First-principles data

Within PBEsol, tetragonal (P42/nmc) Hf0.5Zr0.5O2 with Ga on 12.5% of the cation sites and compensating vacancies on 3.12% of the O sites (clamped to the polar phase's (001) plane at -2% biaxial strain, in its own lowest orientation, one quasi-random Hf14Zr14Ga4O62 cell) (remark: not checked against measurements; the tetragonal cell is distorted, and is tetragonal only on average) is found to have an average high-frequency dielectric constant ε_∞ of 5.22.
the tetragonal polymorph of Hf0.5Zr0.5O2 (P42/nmc) (clamped to the polar phase's (001) plane at -2% biaxial strain, in its own lowest orientation, one quasi-random Hf16Zr16O64 cell) was studied in r²SCAN+rVV10 (remark: not checked against measurements), where its average high-frequency dielectric constant ε_∞ equals 4.94.
P21/c ZrO2 co-doped with 12.5% Sc on the cation sublattice and 6.25% F on the anion sublattice (stress-free, one quasi-random Zr28Sc4O60F4 cell) was studied in HSE06 (remark: not checked against measurements), where its average high-frequency dielectric constant ε_∞ equals 4.35.
tetragonal (P42/nmc) ZrO2 with S on 6.25% of the anion sites (stress-free, Zr32O60S4 cell) was studied in r²SCAN+rVV10 (remark: not checked against measurements; the tetragonal cell is distorted, and is tetragonal only on average), where its average high-frequency dielectric constant ε_∞ equals 5.37.
P42/nmc tetragonal HfO2, Ca on 3.12% of cation sites, compensating O vacancies on 1.56% of O sites (clamped to the polar phase's (001) plane at -3% biaxial strain, in its own lowest orientation, one quasi-random Hf31CaO63 cell) was studied in LDA (remark: not checked against measurements), where its average high-frequency dielectric constant ε_∞ equals 5.17.
Within r²SCAN+rVV10, polar orthorhombic (Pca21) ZrO2 with Ca on 3.12% of the cation sites and compensating vacancies on 1.56% of the O sites (stress-free, one quasi-random Zr31CaO63 cell) (remark: not checked against measurements) is found to have an average high-frequency dielectric constant ε_∞ of 4.99.
Within r²SCAN+rVV10, carbon-doped HfO2, monoclinic P21/c polymorph, 6.25% cation-site doping (stress-free, one quasi-random Hf30C2O64 cell) (remark: not checked against measurements) is found to have an average high-frequency dielectric constant ε_∞ of 4.42.
Within LDA, Ga/Ta co-substituted Pca2₁ ZrO2 (Ga on 12.5% of cation sites, Ta on 12.5% of cation sites) (stress-free, one quasi-random Zr24Ga4Ta4O64 cell) (remark: not checked against measurements) is found to have an average high-frequency dielectric constant ε_∞ of 5.50.